Computed values

r²SCAN run on non-crystalline InGaZnO4 formed by cooling at 3 kelvin per picosecond, O atom (neighbours Ga at 1.88 Å (which has 3 O), Ga at 1.88 Å (4 O), Zn at 2.09 Å (4 O); 2.52 Å from the defect) at an O vacancy (charge +1; the missing O was bonded to 2 Ga and 2 Zn; nearest metals Ga at 1.8 Å, Zn at 2.0 Å, Zn at 2.3 Å, Ga at 2.4 Å and Ga at 3.6 Å) (remark: not checked against measurements; a learned potential made the glass; this form is never the stable one in HSE06) finished: Fermi contact coupling A_iso of ¹⁷O = -45.1 MHz, ¹⁷O hyperfine principal value (smallest in magnitude) = -35.3 MHz, ¹⁷O hyperfine coupling A_yy (intermediate-magnitude principal value) = -35.5 MHz, oxygen-17 principal hyperfine parameter A of largest magnitude = -64.6 MHz